We ran r2SCAN on hexagonal MnPdSi in P-62m, hexagonal (remark: metallic, and in good metals electrons carry most of the heat) and found that its Pugh's ductility index (B/G) is 2.10, its longitudinal speed of sound is 5.64 km/s, its transverse sound velocity is 3.05 km/s, its vm is 3.40 km/s, its Debye temperature is 417 K and its minimum phonon thermal conductivity is 1.1 W/m-K. When tetragonal Hf₃Ni₄Sb₄ in I-42m, tetragonal is calculated with r2SCAN, the Pugh's ductility index (B/G) is 1.70, the longitudinal speed of sound is 4.76 km/s, the transverse sound velocity is 2.73 km/s, the vm is 3.04 km/s, the Debye temperature is 334 K and the minimum phonon thermal conductivity is 0.78 W/m-K.